We ran LDA on HgMgS<sub>2</sub> (P-4m2) and found that its hole effective mass (harmonic mean over directions) is 0.297 m_e.
We ran MS2 on GaInScN<sub>3</sub> (P3m1) (remark: doubtful) and found that its hole effective mass (harmonic mean over directions) is 0.664 m_e.
When TiZrBa<sub>2</sub>O<sub>6</sub> (Fm-3m) (-1.5% strain along the [111] axis, no transverse cell relaxation) is calculated with r2SCAN (remark: doubtful), the hole effective mass (harmonic mean over directions) is 1.243 m_e.
We ran PBE on ZnCd<sub>3</sub>Se<sub>2</sub>Te<sub>2</sub> (Cm) and found that its hole effective mass (harmonic mean over directions) is 0.129 m_e.
We ran GLLB-SC on BST50 (BaSrTi<sub>2</sub>O<sub>6</sub>) (P4/mmm) (remark: doubtful) and found that its hole effective mass (harmonic mean over directions) is 1.136 m_e.
When KCsAs<sub>2</sub>F<sub>12</sub> (P-1) is calculated with PBEsol, the hole effective mass (harmonic mean over directions) is 6.304 m_e.
When Al2Ge2O5 (P-3m1) (on the lattice of Sc2Ge2O5) is calculated with LDA, the hole effective mass (harmonic mean over directions) is 1.065 m_e.
When MoW<sub>3</sub>Se<sub>8</sub> (Pmm2) (+1.5% equibiaxial strain in (010)) is calculated with GFN1-xTB (tight binding), the hole effective mass (harmonic mean over directions) is 0.672 m_e, the E<sub>strain</sub> is 5.041 meV atom⁻¹ and the mean in-plane normal stress in the tension-positive convention is 2.724 GPa.
We ran r2SCAN on AlGaSc<sub>2</sub>O<sub>6</sub> (P-6m2) and found that its hole effective mass (harmonic mean over directions) is 1.165 m_e.
We ran LDA (VWN) on a 2D sheet of bismuth(III) sulfide (Bi<sub>2</sub>S<sub>3</sub>) (under an in-plane biaxial strain of +2%) and found that its hole effective mass (harmonic mean over directions) is 1.797 m_e.
We ran PBEsol on PbMg<sub>4</sub>SiO<sub>8</sub> (F-43m) (+3% equibiaxial strain in (111)) (remark: doubtful) and found that its hole effective mass (harmonic mean over directions) is 2.309 m_e.
We ran revPBE+D3(BJ) on selenium disulfide (SeS<sub>2</sub>) (C2) (pressurized to 2 GPa) (remark: doubtful) and found that its hole effective mass (harmonic mean over directions) is 0.408 m_e.
When TlGaS2 (P-6m2) is calculated with r2SCAN+D3(BJ), the hole effective mass (harmonic mean over directions) is 0.352 m_e.
When open-framework silicon (Si24) (Cmcm) (-3% equibiaxial strain in (100)) is calculated with GFN1-xTB (tight binding) (remark: doubtful: the gap is so narrow that the bands may be inverted), the hole effective mass (harmonic mean over directions) is 0.445 m_e. In experiments on unstrained Si (Fd-3m), the hole mass is 0.49 m_e (300 K).
We ran PBE on AlBN<sub>2</sub> (P3m1) (-1% equibiaxial strain in (0001)) and found that its hole effective mass (harmonic mean over directions) is 0.849 m_e.
When PZT 50/50 (Pb<sub>2</sub>ZrTiO<sub>6</sub>) (I4mm) (-0.8% equibiaxial strain in (001)) is calculated with LDA, the hole effective mass (harmonic mean over directions) is 0.493 m_e.